| compound | system | functional | remark | ΔV_vac relative to the unmodified surface, referenced to the bulk-like potential in the slab interior [eV] |
|---|---|---|---|---|
| TiO₂(001) (anatase, initially bare) after HCl adsorption to a surface coverage of 1.6 per square nanometer | lateral cell area of 1.28 nm² | rev-vdW-DF2//r2SCAN+rVV10 | a rebuilt layer, which a real surface needn't reach; the starting surface has a lower form | 0.86 |
| a rearranged form of amorphous Al2O3 with F, after replacing 3.6 O per nm² by 2 F each | 1.11 nm² cell | r2SCAN+rVV10 | a rebuilt layer, which a real surface needn't reach; one patch of a glass that a learned potential made | -0.25 |
| initially bare hexagonal La2O3(0001), after adsorbing 0.8 HBr per nm² | 1.20 nm² cell | rev-vdW-DF2//r2SCAN+rVV10 | - | 0.40 |
| initially bare 4H-SiC(11-20) after adsorption of 29.8 F per nm² | lateral cell area of 1.07 nm² | HSE06//r2SCAN+rVV10 | a rebuilt layer, which a real surface needn't reach; r2SCAN+rVV10 missed its lab check on level shifts | 1.13 |
| initially bare HfO₂(-111) (monoclinic phase) + 5.3 HF/nm² adsorbed | lateral cell area of 1.31 nm² | RPBE//r2SCAN+rVV10 | a rebuilt layer, which a real surface needn't reach | 0.09 |
| H-adsorbed bixbyite-phase In₂O₃(111) (surface density 6.8 H nm⁻², no preadsorbed species) | lateral cell area of 1.78 nm² | RPBE//r2SCAN+rVV10 | a rebuilt layer, which a real surface needn't reach; electrons probably enter the slab's conduction band, so it's sensitive to the cell and method | -1.09 |
| reconstructed hydroxylated tetragonal SrTiO₃(001), SrO-terminated, with OH bridging two Sr and lattice OH, after adsorbing 3.3 HCl per nm² | lateral cell area of 1.21 nm² | rev-vdW-DF2//r2SCAN+rVV10 | a rebuilt layer, which a real surface needn't reach | 1.39 |
| initially bare α-MoO3(010), after adsorbing 3.1 HBr per nm² | 1.29 nm² cell | RPBE//r2SCAN+rVV10 | a rebuilt layer, which a real surface needn't reach; the slab may be too thin | -0.36 |
| NH₂/H-terminated AlN(10-10) (NH₂ on every top Al, H on every top N) with 2.2 NH₂ nm⁻² exchanged for Br | lateral cell area of 0.93 nm² | r2SCAN+rVV10 | - | 0.96 |
| silicon (111) surface, initially bare with a (2×2) adatom and rest-atom structure, with 5.2 × 10¹⁴ Br atoms/cm² adsorbed | lateral cell area of 1.53 nm² | rev-vdW-DF2//r2SCAN+rVV10 | a rebuilt layer, which a real surface needn't reach; r2SCAN+rVV10 missed its lab check on level shifts | 0.46 |
| rearranged bare monoclinic ZrO₂(001) after replacement of 11.2 O/nm² with 2 F each | lateral cell area of 1.07 nm² | HSE06//r2SCAN+rVV10 | a rebuilt layer, which a real surface needn't reach | -0.28 |
| GaN(10-10) with one OH on each top Ga and one H on each top N, after adsorption of 6.1 HCl per nm² | lateral cell area of 0.99 nm² | RPBE//r2SCAN+rVV10 | a rebuilt layer, which a real surface needn't reach | 1.17 |
| initially bare rutile GeO2(110), after replacing 2.8 O per nm² by S | lateral cell area of 1.07 nm² | HSE06//r2SCAN+rVV10 | sensitive to the slab's thickness | -0.06 |
| α-quartz SiO2(0001) with 9.7 F per nm², after replacing 1.4 O per nm² by 2 F each | 1.44 nm² cell | RPBE//r2SCAN+rVV10 | - | 0.01 |
| initially bare (110)-oriented rutile SnO₂ after replacement of 4.7 × 10¹⁴ O atoms/cm² with 2 Br per atom removed | lateral cell area of 1.29 nm² | RPBE//r2SCAN+rVV10 | sensitive to the slab's thickness | -0.76 |
| β-Si3N4(0001) with 6.0 OH and 6.0 NH per nm², after adsorbing 4.0 HF per nm² | 1.50 nm² cell | HSE06//r2SCAN+rVV10 | a rebuilt layer, which a real surface needn't reach; the starting surface has a lower form | -0.76 |
| partially Cl-substituted Ge(100)-(2×1):H (one H per dimer atom, 4.7 H nm⁻² exchanged for Cl) | lateral cell area of 1.28 nm² | HSE06//r2SCAN+rVV10 | r2SCAN+rVV10 missed its lab check on level shifts | 1.41 |
| HBr-covered Cu₂O(111) (0.8 HBr/nm², initially bare) | lateral cell area of 1.24 nm² | RPBE//r2SCAN+rVV10 | a rebuilt layer, which a real surface needn't reach; its electronic state is in doubt | -0.04 |
| rearranged, fluorinated (10-10) surface of wurtzite ZnO with fluorine on it, after adsorbing 0.7 molecules of HF per square nanometer | lateral cell area of 1.34 nm² | RPBE//r2SCAN+rVV10 | a rebuilt layer, which a real surface needn't reach | -0.03 |
| diamond(100)-(2×1), with one H on each dimer atom, after replacing 1.0 H per nm² by F | lateral cell area of 1.01 nm² | HSE06//r2SCAN+rVV10 | r2SCAN+rVV10 missed its lab check on level shifts | 0.32 |
| F-adsorbed InP(110) (θ = 20.4 F/nm², initially adsorbate-free surface) | lateral cell area of 1.47 nm² | RPBE//r2SCAN+rVV10 | a rebuilt layer, which a real surface needn't reach; r2SCAN+rVV10 missed its lab check on level shifts | 1.04 |
| pristine p(2×2)-reconstructed Si₀.₅Ge₀.₅(100) slab with tilted dimers after Cl adsorption at 6.5 per nm² | lateral cell area of 1.23 nm² | HSE06//r2SCAN+rVV10 | one random arrangement of the alloy; r2SCAN+rVV10 missed its lab check on level shifts | 1.17 |
| initially bare GaAs(110), after adsorbing 17.7 H per nm² | 1.35 nm² cell | HSE06//r2SCAN+rVV10 | a rebuilt layer, which a real surface needn't reach; r2SCAN+rVV10 missed its lab check on level shifts | -0.69 |